Calculated properties

Calculations on a neutral V_S center (next to 2 Ag, 1 Cr and 2 Ti) in AgCrTiS4 (silver chromium titanium sulfide) [P2, monoclinic] (simulation box of 28 atoms) with PBEsol+DMFT yield a largest long-lived d-shell local moment in the paramagnetic state of 3.347 Bohr magnetons and a largest instantaneous d-shell moment m_inst of 3.554 Bohr magnetons. Calculations on a neutral V_O center in Sc2NO [R-3m, rhombohedral] (simulation box of 28 atoms) with r2SCAN yield a density of electronic states g(E) within roughly 0.4 eV on either side of the Fermi level of 0.276 states/eV per atom. With r2SCAN, we obtain for Cd5HgTe6 (cadmium mercury telluride) [C2, monoclinic] a computed bandgap energy of 0.86 eV. Calculations on Y5Ru2O12 (yttrium ruthenium oxide) [C2/m, monoclinic] with SevenNet-l3i5 (machine-learned potential) yield a formation energy per atom of -2.69 eV per atom. Calculations on a (100)-oriented film of NiAu5 intermetallic (~13 Å thick ({100} of the parent tetragonal lattice), outermost Au replaced by Zn) with HSE06 yield a computed bandgap energy of 0.00 eV. With HSE06, we obtain for the (11-20) facet of SrCuP (strontium copper phosphide) [P-6m2, hexagonal] (6.1 Å slab) (remark: doubtful: it includes the strain energy of another functional's geometry) a surface energy per unit area of 0.96 J/m². With mBEEF, we obtain for the (010) facet of Sc2Ni2Zn intermetallic [Immm, orthorhombic] (10.2 Å slab) an E_vac − EF of 3.78 eV. Calculations on half-Heusler HoNiBi with v2-sregTM yield a magnetic moment of 1.26 μ_B/atom. With PBEsol, we obtain for ordered Si1.5Ge0.5C [Cm, monoclinic] a formation energy per atom of 0.27 eV per atom. Calculations on Tl2MnBr4Cl2 [I4/mmm, tetragonal] with LDA (remark: doubtful: the cell and its end members may not have kept one structure) yield an E_mix (ref. Tl2MnBr6 and Tl2MnCl6, both Fm-3m) of -0.881 meV per atom. With PBEsol, we obtain for a C_N center (site 3 of 4) in HfTi5N6 (hafnium titanium nitride) [P4/mmm, tetragonal] (substituted fraction x = 1/24) a density of electronic states g(E) within roughly 0.4 eV on either side of the Fermi level of 0.390 states/eV per atom. With PBEsol, we obtain for Co substituting for Mo in scheelite-type CaMoO4 [I41/a] (1 in 4) a net spin magnetisation per cell of 1 Bohr magnetons and a maximum atom-resolved spin moment of 0.489 Bohr magnetons. Calculations on the (001) facet of VMo2 intermetallic [I4/mmm, tetragonal] (9.2 Å slab) with PET-OMat-S (machine-learned potential) yield a surface energy per unit area of 3.35 J/m². With r2SCAN, we obtain for ordered Cs0.5Rb0.5NbN2 [F-43m, cubic] a G_VRH of 30.88 GPa, a Young's modulus E in the Hill approximation of 84.25 GPa, an elastic constant C11 of 128.8 GPa, an elastic constant C12 of 90.34 GPa, an elastic constant C44 of 42.47 GPa and a Poisson's ratio (Hill) of 0.364. Calculations on a Sb_Zr center in Hf2ZrS4Se2 [P1, triclinic] (substituted fraction x = 1/4) with BEEF-vdW yield a substitutional energy of 4.36 eV. Calculations on the (010) facet of cobaltite (cobalt arsenide sulfide) (5.5 Å slab) with r2SCAN yield a computed min. direct gap of 0.389 eV. With AM05, we obtain for the (110) facet of Hf3Se (hafnium selenide) [Cmcm, orthorhombic] (10.1 Å slab) (remark: doubtful: it includes the strain energy of another functional's geometry) a surface energy per unit area of 1.92 J/m². Calculations on a Mn_Cr center (9-fold site) in Cr2As (chromium arsenide) [P4/nmm, tetragonal] (substituted fraction x = 1/16) with r2SCAN (remark: doubtful) yield a density of electronic states g(E) within roughly 0.4 eV on either side of the Fermi level of 0.577 states/eV per atom, a near-EF spin polarization of -10.15 % and a maximum atom-resolved spin moment of 3.969 Bohr magnetons. With HISS+SOC, we obtain for a neutral Ti-on-Hf antisite in a sheet of HfTiSnS6 (36-atom cell) an electron affinity (EA) of 5.66 eV. With MACE-MPA-0 (machine-learned potential), we obtain for ZrTi2N3 (zirconium titanium nitride) [C2/m, monoclinic] a volume per atom of 10.6 Å3/atom. With PBEsol, we obtain for an O_C center in Sc5C (scandium carbide) [R-3m, rhombohedral] (substituted fraction x = 1/4) a density of electronic states g(E) within roughly 0.4 eV on either side of the Fermi level of 1.265 states/eV per atom. With r2SCAN, we obtain for a neutral Cr_B center (site 2 of 3) in chromium diboride [P63/mmc, hexagonal] (simulation box of 48 atoms) a mean radial shift ⟨Δr⟩ of the defect's first neighbours (negative if inward) of 0.060 Å and a largest displacement magnitude among host-lattice atoms of 0.259 Å. Calculations on a neutral V_Ni center in nickel monoselenide [P-3m1, trigonal] (Ni-rich limit, 36-atom supercell) with r²SCAN+rVV10 yield an E_form of 1.04 eV. With r²SCAN+rVV10, we obtain for the (001) facet of Ag4Cu intermetallic [C2/c, monoclinic] (9.2 Å slab) a density of electronic states g(E) within roughly 0.2 eV on either side of the Fermi level of 0.303 states/eV per atom. Calculations on a (11-20)-oriented PbSnSSe surface [R3m, rhombohedral] (4.2 Å slab) with PBEsol (remark: doubtful: the cells may differ in a second way, such as a distortion that only some of them made, so their differences needn't come from the stated change) yield an ionization potential of 4.72 eV. Calculations on a Fe_Al center in sodalite-type C4A3 (substituted fraction x = 1/12) with HSE06 yield a lattice constant a of 8.820 Å, an average of the 4 shortest interatomic distances from the doping site of 1.866 Å and a volumetric strain based on volume per atom of 0.728 %. With r2SCAN, we obtain for Zn substituting for Ga in ZrGaAl2 [I4/mmm] (1 in 9) (remark: doubtful) a substitutional energy of 0.72 eV. With PET-OMat-S (machine-learned potential), we obtain for Sc2Ge2Se5 [Cm, monoclinic] (remark: without LO-TO splitting) a highest Γ-point phonon frequency of 241 cm^-1. Calculations on ordered Ni3Sn0.5Ge0.5Se4 [Imm2, orthorhombic] with HSE06 yield a computed bandgap energy of 0.00 eV. Calculations on Ni3CuAl3 intermetallic [R3m, rhombohedral] with PBEsol yield a volume per atom of 12.4 Å3/atom. Calculations on a neutral Se_Sc center (next to 4 As and 2 Se) in Sc2AsSe [P4/mmm, tetragonal] (32-atom supercell, referenced to the pure elements) with r²SCAN+SOC yield an E_form of 5.78 eV. With PBEsol, we obtain for a Si_Al center (next to 8 Al, 2 Nb, 1 Ta and 1 W) in TaNbWAl9 intermetallic [Fmm2, orthorhombic] (substituted fraction x = 1/27) a density of electronic states g(E) within roughly 0.4 eV on either side of the Fermi level of 0.358 states/eV per atom.